DFT results

Calculations on the third transition state for Si–N bond cleavage by aqueous H2F3⁻ in the silicon nitride cluster model Si(NH2)(OH)2-NHSiH3 (3 further explicit waters, etchant at 1 mol/L, associative path; at this point: Si-N breaks) with ωB97M-V/SMD//B3LYP-D4 yield a Wiberg bond index (WBI) for the Si-N bond to the departing group of 0.10, a net atomic charge of the silicon centre from intrinsic atomic orbitals of 1.95 e and a q_IAO(leaving N) of -1.02 e.
Calculations on the reaction Zr* + 4 F* + SiH4(g) → Zr vacancy + ZrHF3(g) + SiH3F(g) at a top Zr atom (originally bonded to 6 F; already out on the surface, 6.4 Å from its lattice site) on F-terminated m-ZrO2(-111) (18.0 F nm⁻²) (reconstructed surface, 1.33 nm² cell) with rev-vdW-DF2//r2SCAN+rVV10 (remark: r2SCAN+rVV10 missed its lab check on which materials etch; the surface has many rebuilt forms, and lower ones may exist; the surface is metastable, as it has a lower form) yield an energy of the overall reaction per atom removed of 3.11 eV.
With rev-vdW-DF2, we obtain for the reaction Ru(CH3CH(CH2)CH3)Cl3* → RuCl3* + CH3CH(CH2)CH3* on Al/Ru-terminated RuAl(110) (remark: this method missed its lab check) an intrinsic activation energy of the surface step, from the adsorbed reactant of 0.77 eV.
With PBEsol on HSE06 geometries, we obtain for a pair made of a substitutional Si impurity at the Ga site and a substitutional Zn impurity at the Ga site in monoclinic Ga2O3 (charge +1, spin 1/2, on the Ga site with 4 O at a mean 1.84 Å and the Ga site with 4 O at a mean 1.84 Å, about C1 symmetry, nucleus: Ga with 4 O at 1.82 to 1.87 Å, 3.26 Å from the atom with the most spin) (remark: the isotropic part lacks core polarization) an isotropic hyperfine parameter a(⁶⁹Ga) of -28.6 MHz and a b(⁶⁹Ga) (axial hf term, A∥ = a + 2b) of 0.82 MHz.
With r2SCAN+rVV10, we obtain for a surface Hf atom (bonded to 6 O and N, and to F of the adsorbate; 1.6 Å below the adsorbate-free surface's top heavy atom) beside intact adsorbed MoF6 on aminated monoclinic HfO2(001), with 3.8 bridging NH2 and 3.8 bridging OH per nm² (coverage 0.95 per nm²) (remark: the surface is metastable, as it has a lower form; at best metastable, as a reacted form is lower) a shortest Hf–O bond of 2.01 angstrom, a longest Hf-O bond distance of 2.31 angstrom, a r(Hf-N) of 2.29 angstrom and a r(Hf_surf–F_ads) of 2.58 angstrom.
With rev-vdW-DF2, we obtain for subsurface interstitial F under the Al-terminated NiAl(100) surface (1.5 F atoms/nm², most stable site 2.15 to 4.3 Å deep) (remark: this method missed its lab check on pure metals; the clean slab may be magnetic) a F absorption energy relative to gas-phase HF − ½ H2 (negative = exothermic) of 2.57 eV.
With HSE06, we obtain for interstitial N in α-Al2O3 [R-3c] (net spin 0 μB at charge +3 and 1 μB at charge +2) (remark: the same atoms are lower as another defect; the carrier changes its orbital on the way; such barriers missed their lab check, and real ones can be far lower) a classical activation energy for hole capture at charge +2, from the CC diagram of 0.21 eV.
With RPBE on rescaled r2SCAN geometries, we obtain for the V_Si–S complex in tetragonal WSi2 (tungsten silicide) [I4/mmm] (S coordinated by 5 W and 9 Si, vacancy formation energy included, S referenced to S2 gas and removed Si to elemental Si) (remark: not checked against measurements; vacancy energies converge slowly with the cell's size in this crystal) a solution energy without ZPE correction of 1.65 eV and a solution energy with zero-point vibrational energy (ZPVE) evaluated at the r2SCAN level of 1.69 eV.
Calculations on Hf(NMe2)4 adsorbed on Ge(100)-(2×1), with one SH and one H on each dimer, and every SH on the same side of the row (molecular adsorption, coverage 0.78 nm⁻²) with RPBE-D3//r2SCAN+rVV10 (remark: not checked against measurements; at best metastable, as a reacted form is lower in r2SCAN+rVV10) yield an energy of adsorption, negative when adsorption is favorable of -0.69 eV.
With r2SCAN, we obtain for InSb (F-43m) with Zn replacing 6.25% of the In atoms (9.0×10²⁰ cm⁻³) (neutral dopant in a periodic supercell, lattice parameters fixed at undoped r2SCAN+rVV10 values, -43m site symmetry) (remark: not checked against measurements) an interatomic distance from Zn averaged over its first nearest neighbors (1NN) of 2.658 angstrom, a shift of Zn away from its nominal lattice site of 0.00 angstrom and a mean undoped-host bond length at the substitution site of 2.824 angstrom.
With rev-vdW-DF2//r2SCAN+rVV10, we obtain for the reaction Sc(C2H5)2* + F* + C2H6(g) → Sc(C2H5)3* + HF(g) at a top Sc atom (originally bonded to 5 F) on ScF3(100) at its fivefold site (1.62 nm² cell) (remark: not checked against measurements; includes a rearrangement of the surface) a reaction energy for uptake of the ligand of 3.18 eV.
Calculations on an O atom (in C5HF6O2; bonded to C) of reacted hexafluoroacetylacetone (enol) (split into C5HF6O2 (on Zn) and H (on O)) on hydroxylated wurtzite-phase ZnO(10-10) carrying 3.0 terminal and 3.0 bridging OH with 3.0 co-adsorbed H2O per nm² (coverage = 0.75/nm2) with r2SCAN+rVV10 (remark: other products may be lower) yield a r(O-C) of 1.24 angstrom and a height z (z = 0 at the top heavy atom of the adsorbate-free surface) of 0.2 angstrom.
With harmonic transition-state theory on r2SCAN+rVV10//rev-vdW-DF2, we obtain for SiH2F2* dissociation to SiH2F* + F* over Si-terminated HfSi(210) (lattice constants b < c < a) (remark: the same calculation in rev-vdW-DF2 missed its lab check on barriers; no saddle, as the path falls straight to the products) a log10 of the forward rate constant in s⁻¹ at 200 °C of 9.9, a log10 of the forward rate constant in s⁻¹ at 300 °C of 10.4, a log10 of the forward rate constant in s⁻¹ at 400 °C of 10.8, a 300 °C reverse rate constant per site at unit coverages, log10(k/s⁻¹) of 9.9 and a log10 of the reactive sticking coefficient at 300 °C of 0.0.
With harmonic transition-state theory on optB88-vdW//rev-vdW-DF2, we obtain for the dissociation of adsorbed CH3OH to adsorbed CH2OH and H on Mo(110) with 2.3 preadsorbed acetylacetonate ligands per nm² (1.75 nm² cell, acac: acetylacetonate) (remark: the same calculation in rev-vdW-DF2 missed its lab check on clean surfaces' barriers; the layer has a lower arrangement that the search missed; the barrier may be too high, as the path starts above the reactants' lowest state) a log10 of the forward rate constant in s⁻¹ at 200 °C of 1.1, a log10 of the forward rate constant in s⁻¹ at 300 °C of 3.1, a log10 of the forward rate constant in s⁻¹ at 400 °C of 4.6 and a 300 °C reverse rate constant per site at unit coverages, log10(k/s⁻¹) of 3.6.
Calculations on SiCl4 on N(CH3)2-covered C54 TiSi2(111) (Si-terminated, initially 3.7 N(CH3)2/nm²) (A = 1.36 nm²) with RPBE//rev-vdW-DF2 (remark: the same calculation in rev-vdW-DF2 missed its lab check on clean surfaces) yield an E_ad (negative = bound) of 0.23 eV and a coverage-induced change in adsorption energy from the clean surface (positive if weaker) of 0.02 eV.
With r2SCAN, we obtain for interstitial H paired with Mn substituting for Ir in cubic Ir [Fm-3m] (3.28 Å pair in a 108-site cell, 3 host atoms common to both first shells, H–Ir coordination number 6) a relaxation volume change ΔV_rel on pairing of 0.0 Å³, a largest displacement among the host lattice atoms of 0.05 angstrom, a partial charge on manganese from Bader analysis of 0.99 e, a shortest Mn-Ir interatomic distance of 2.71 angstrom, an offset Δr(Mn) from the lattice site of 0.01 angstrom and a partial charge on hydrogen from Bader analysis of 0.01 e.
With rev-vdW-DF2//r2SCAN+rVV10, we obtain for the reaction H(g) + F* → HF(g) (abstraction by a radical) at a surface Si atom on otherwise H-covered 3C-SiC(001)-2×1 (a neighbouring Si bears H, 1.52 nm² cell) (remark: not checked against measurements) an overall reaction energy, from separated reactants to separated products of 0.10 eV.
With HSE06, we obtain for a pair made of a P monovacancy and interstitial H in zincblende GaP (charge -1, spin 1/2, about Cs symmetry, nucleus: Ga with 1 H at 2.29 Å and 3 P at 2.39 to 2.40 Å, with the most spin) (remark: the isotropic part lacks core polarization) an isotropic hyperfine parameter a(⁶⁹Ga) of 2409 MHz and a b(⁶⁹Ga) (axial hf term, A∥ = a + 2b) of 73.3 MHz.
With HSE06 (relaxed in HSE06), we obtain for Cl_i defect in amorphous Ga-Zn oxide, cation ratio Ga:Zn = 1:1 (where the charge -1 state is a chloride ion with Cl bound to one Zn at 2.39 Å and another at 2.41 Å, Fermi energy at the conduction band edge, relative to half a Cl2 molecule) (remark: a learned potential made the glass; not checked against measurements; one site in one model) a defect formation energy, q = -1 of -1.71 eV.
With LC-ωPBE, we obtain for Si dangling-bond defect of the Si_2O≡Si type near the interface of HfO2 on Si(001) (0.4 Å into the Si from interface 1, the upper (001) face of Si against HfO2, total charge 0, reaction: Si• + NH3 → Si-NH2 + H) (remark: one path at one site in one model; the bonds that change differ from those named; the released atom ends up bonded, not free; the products have a lower arrangement; not checked against measurements) an energy of the final state with respect to the neutral dangling bond plus free NH3 of 0.44 eV.
With PBEsol ΔSCF on r2SCAN+rVV10 geometries, we obtain for a W atom (bonded to 5 Cl, and to 3 Cu of the surface) of intact adsorbed WCl5 on clean (111) surface of copper (coverage = 1.14/nm2) (remark: not checked against measurements; may be in another magnetic state; less sure for a transition metal in a compound) a W 4f7/2 BE shift from W with 6 bonded F neighbors in WF6 vapor (WF of the adsorbate-free surface added) of -8.50 eV.
Calculations on As on N's site next to interstitial N in wurtzite GaN [P63mc] (net spin 0 μB at charge +3 and 1 μB at charge +2) with HSE06 (remark: it has rearranged away from the named sites; one charge is never the lowest (negative U); one vibration describes it poorly; from an extrapolated curve; such values missed their lab check) yield a Huang–Rhys factor in charge state +2, starting from the geometry of charge state +3 of 100.
Calculations on an isolated Ir adatom at a close-packed step edge of Al(100) with r2SCAN+rVV10 (remark: this method missed its lab check on barriers; the adatom is metastable, as it's lower once it enters or rearranges the surface; it may sink or react before it hops) yield an E_a for hopping along the step foot of 0.921 eV.
Calculations on the reactant adduct in the vapor-phase ligand-exchange step Nb(CH3)3Cl2 + BH3 → NbH(CH3)2Cl2 + BH2CH3 (multiplicity: singlet) with PW6B95-D3(BJ)//ωB97X-D3(BJ) (remark: not checked against measurements) yield a H − H(separated reactants) at 298 K of -96.3 kJ/mol.
Calculations on the reaction (O)2Ta(NMe2)3* + H2O → (O)2Ta(NMe2)2(OH)* + HNMe2 (co-reactant's ligand exchange; following O-H* + Ta(NMe2)5 → O-Ta(NMe2)4* + HNMe2 and then O-H* + O-Ta(NMe2)4* → (O)2Ta(NMe2)3* + HNMe2; the grafted Ta is bonded to two O of the surface) on amorphous SiO2 with 4.1 OH per nm² (1.45 nm² cell) with HSE06-D3(BJ)//r2SCAN+rVV10 with a ωB97M-V cluster correction (remark: r2SCAN+rVV10 missed its lab check on barriers; a higher saddle may lie on the way; one patch of a glass that a learned potential made) yield an activation energy E_a measured from the adsorbed state of 0.58 eV, a ΔE‡ relative to separated reactants of -0.15 eV, a backward activation energy from the adsorbed product complex of 1.27 eV and a maximum rise in energy from any state to a later one on the full reaction and desorption profile of 1.09 eV.
With r2SCAN+rVV10, we obtain for zincblende Zn0.67Mg0.33O with 4.17% Zr and 4.17% charge-compensating vacancies on the cation sublattice (0 GPa, Zn28Mg16Zr2O48 quasirandom supercell, single configuration) an effective coordination number of oxygen of 3.8 and an average bond length of O of 1.967 angstrom.
Calculations on a 4-atom Nb cluster on bare WC(0001), ending in W (lowest form found, unreacted with the surface) with r2SCAN+rVV10 (remark: this method missed its lab check) yield a cluster binding energy per atom vs. separated adatoms on the surface (positive = bound) of 0.37 eV, an E_(N−1) + E_1 − E_N (adsorbed clusters and isolated adatom) of 0.54 eV, an E_f/atom, referenced to the bulk metal of 0.60 eV, an E_bind per atom, free-atom reference (positive = stable) of 6.16 eV and a fragmentation energy into adsorbed clusters of 2 and 2 atoms of 0.69 eV.
With HSE06, we obtain for a pair made of a substitutional La impurity at the Zr site and a substitutional La impurity at the Zr site in monoclinic ZrO2 [P2_1/c] (charge -1, spin 1/2, about C1 symmetry, nucleus: O with 3 Zr at 2.06 to 2.15 Å, 2.56 Å from the atom with the most spin) (remark: this charge is never the stable one) a ¹⁷O HFC principal value A_ii (lowest in magnitude) of -2.78 MHz, an intermediate-magnitude principal value of the ¹⁷O hyperfine tensor of -2.83 MHz, a ¹⁷O principal hyperfine coupling constant (largest in magnitude) of -36.8 MHz and a core contribution to the ¹⁷O Fermi contact term of 9.42 MHz.
With HSE06-D3(BJ)//r2SCAN+rVV10, we obtain for the reaction I* + H* → HI(g) (recombinative desorption) at two top atoms that face each other across a trough (Ge-I and Ge-H) on otherwise H-passivated Si(110) surface (surface supercell of 1.25 nm²) (remark: not checked against measurements) a ΔE_rxn (separated products) of 2.83 eV.
Calculations on an O atom (bonded to 2 In and 1 Ga; 3.83 Å from the defect) at an O vacancy (charge 0; the missing O was bonded to 3 In and 1 Zn; nearest metals Zn at 1.5 Å, In at 2.1 Å, In at 2.1 Å, In at 2.6 Å and In at 3.5 Å) in amorphous indium gallium zinc oxide with an atomic ratio of In:Ga:Zn = 2:1:1 with r2SCAN (remark: not checked against measurements; a learned potential made the glass; it may ionize in a larger cell; with the core hole its sign may differ) yield an O 1s BE shift (initial state only) vs. mean O BE of the defect-free film of -0.03 eV and a defect-induced initial-state shift in the O 1s binding energy of the same atom of -0.04 eV.
With RPBE on r2SCAN+rVV10 geometries, we obtain for a zero-bias MIM junction of FE Hf0.5Zr0.5O2(111) (Pca2_1) with Ru(0001) on both sides (6 cation planes thick, ordered alloy, hcp Ru strained to fit the film, abrupt single-domain model, polarization relative to cubic fluorite, W replacing the metal in the top electrode's first plane, P pointing toward the top interface) (remark: not checked against measurements; the film became distorted at an interface) a ΔΦ_B,n,top relative to the unmodified interface of -0.70 eV.
Calculations on an ordered monolayer of the phosphonic acid C12H11O3P (R-PO(OH)2 → RPO3H* + ½ H2, R = biphenyl-4-yl) on bare Co(0001) (3.81 molecules per nm², 2 per cell) with rev-vdW-DF2 yield a mean count of surface attachment bonds of 2.5 per molecule and a mean bonding distance between oxygen in the molecule and cobalt in the surface of 2.09 angstrom.